First-principles data

DFT-PBEsol run on rhombohedral SnPb3S3Se [R3m, #160] finished: volume = 25.8 Å³ per atom